crystal  symmetry  system  theory  remark  result
VSnS4  P-3m1, #164  uniaxially strained by +2% along [1-100]  PBE+D3(BJ)  -  density of states within about 0.2 eV of the Fermi level 0.342 states/eV per atom; spin polarisation near the Fermi level 88.15 %; largest spin moment on one atom 1.140 μB; energy relative to the unstrained cell 2.868 meV/atom; uniaxial stress, positive in tension 2.228 GPa
rutile NbO2  -  pressurized to 4 GPa  PBE  -  density of states within about 0.2 eV of the Fermi level 0.523 states/eV per atom
FeRhPd2  Fm-3m  -  PBEsol  -  density of states within about 0.2 eV of the Fermi level 1.371 states/eV per atom; mean Fermi velocity 2.537 10⁵ m/s; spin polarisation near the Fermi level -5.50 %; largest spin moment on one atom 3.089 μB
Ru3Pt  Pmm2  -  WC  -  density of states within about 0.2 eV of the Fermi level 1.078 states/eV per atom; mean Fermi velocity 3.871 10⁵ m/s
La2CoNiSe6  R-3, #148  +4.5% [1-100]/[0001] shear strain  PBE  -  density of states within about 0.2 eV of the Fermi level 0.599 states/eV per atom; spin polarisation near the Fermi level -13.13 %; largest spin moment on one atom 0.361 μB; energy relative to the unstrained cell 2.156 meV/atom; shear stress 0.716 GPa
Mg2PtPd  Fm-3m, #225  -  WC  -  density of states within about 0.2 eV of the Fermi level 0.371 states/eV per atom; mean Fermi velocity 7.725 10⁵ m/s
GeScInTe4  R3m  -  r2SCAN  -  density of states within about 0.2 eV of the Fermi level 0.317 states/eV per atom
LiNi  Pm-3m, #221  at the lattice parameters of LiAu  WC  doubtful  density of states within about 0.2 eV of the Fermi level 1.177 states/eV per atom; mean Fermi velocity 2.665 10⁵ m/s; spin polarisation near the Fermi level -55.94 %
PdCuSn8  C222, #21  uniaxially strained by +1.2% along [100]  PW91  -  density of states within about 0.2 eV of the Fermi level 0.426 states/eV per atom
PbTi2HfS6  P4/mmm  -  PBEsol  doubtful  density of states within about 0.2 eV of the Fermi level 0.625 states/eV per atom
ZrSnS4  P-4m2  -  PBEsol  doubtful  density of states within about 0.2 eV of the Fermi level 0.110 states/eV per atom
CuScO2  P4/mmm, #123  -  r2SCAN  -  density of states within about 0.2 eV of the Fermi level 0.304 states/eV per atom; mean Fermi velocity 5.081 10⁵ m/s
GdPtHgMg  F-43m, #216  -  PBEsol  -  density of states within about 0.2 eV of the Fermi level 0.616 states/eV per atom; spin polarisation near the Fermi level -5.44 %; largest spin moment on one atom 6.980 μB
Mn2Fe2PdNi3  P4mm, #99  uniaxially strained by +0.75% along [001]  PBEsol  -  density of states within about 0.2 eV of the Fermi level 0.793 states/eV per atom; spin polarisation near the Fermi level -38.97 %; largest spin moment on one atom 3.428 μB; energy relative to the unstrained cell 0.190 meV/atom; uniaxial stress, positive in tension 0.758 GPa
TaNbCN  P3m1  -  SCAN  -  density of states within about 0.2 eV of the Fermi level 0.488 states/eV per atom; mean Fermi velocity 3.947 10⁵ m/s
Pb2TiVO6  P4/mmm  -  LDA  -  density of states within about 0.2 eV of the Fermi level 0.286 states/eV per atom
GeTiCSn  P3m1, #156  at the lattice parameters of GeSiCSn  PBEsol  doubtful  density of states within about 0.2 eV of the Fermi level 0.361 states/eV per atom
Sc2SeTe2  R-3m, #166  -  PBE+D3(BJ)  -  density of states within about 0.2 eV of the Fermi level 0.113 states/eV per atom
Ba2CaFeO4  Pmmm, #47  -  PBEsol  -  density of states within about 0.2 eV of the Fermi level 0.274 states/eV per atom; spin polarisation near the Fermi level -22.56 %; largest spin moment on one atom 2.912 μB
PdAg2Cu3Sn2  Pm, #6  uniaxially strained by -2.4% along [100]  LDA  -  density of states within about 0.2 eV of the Fermi level 0.304 states/eV per atom; uniaxial stress, positive in tension -2.470 GPa
RuMoN2  P-6m2, #187  -  PBE+D2  -  density of states within about 0.2 eV of the Fermi level 0.838 states/eV per atom; mean Fermi velocity 3.186 10⁵ m/s
δ-NbN  -  -  TPSS  -  density of states within about 0.2 eV of the Fermi level 0.432 states/eV per atom; mean Fermi velocity 8.923 10⁵ m/s
Ti2HfCN2  I4mm, #107  -  PBEsol  -  density of states within about 0.2 eV of the Fermi level 0.322 states/eV per atom
ordered PtGe0.5Si0.5  Pmc2_1, #26  +2.25% [001]/[100] shear strain  RPBE  -  density of states within about 0.2 eV of the Fermi level 0.232 states/eV per atom
BaSi2  I4/mmm, #139  -  rSCAN  -  density of states within about 0.2 eV of the Fermi level 0.359 states/eV per atom; mean Fermi velocity 9.039 10⁵ m/s
BaPd2PSb  P4mm  +2% biaxial strain in the (001) plane  PBE  -  density of states within about 0.2 eV of the Fermi level 0.285 states/eV per atom; energy relative to the unstrained cell 6.523 meV/atom; mean in-plane stress, positive in tension 2.246 GPa
IrCu6Al  R-3m, #166  -  PBE  -  density of states within about 0.2 eV of the Fermi level 0.503 states/eV per atom
NbWCrN3  P3m1, #156  -  WC  not the ground state; doubtful  density of states within about 0.2 eV of the Fermi level 0.614 states/eV per atom
CaF2-type PtAl2  -  -  PBEsol  -  density of states within about 0.2 eV of the Fermi level 0.390 states/eV per atom; mean Fermi velocity 10.02 10⁵ m/s; shear modulus (Hill average) 41.21 GPa; Young's modulus (Hill average) 112.5 GPa; elastic constant C11 184.6 GPa; elastic constant C12 115.2 GPa
HfTiN2  P4/mmm  -  revPBE  -  density of states within about 0.2 eV of the Fermi level 0.433 states/eV per atom; mean Fermi velocity 7.022 10⁵ m/s
cubic VC  -  pressurized to 15 GPa  PBEsol  -  density of states within about 0.2 eV of the Fermi level 0.509 states/eV per atom; mean Fermi velocity 5.044 10⁵ m/s
PdVSi2  Pmc21  -  PBE  -  density of states within about 0.2 eV of the Fermi level 0.693 states/eV per atom